the reaction MoHCp(CO)3* + O* → MoH(cyclo[CCHCHCHCH])(CO)3* + OH* on Mo(110) by harmonic transition-state theory on r2SCAN+rVV10//rev-vdW-DF2 (remark: the same calculation in rev-vdW-DF2 missed its lab check on barriers; an adsorbate's ring lies on the surface, and has nearly left its metal; a much lower path may exist) => log10 of the reverse rate constant in s⁻¹ at 300 °C, per site at unit coverages -5.4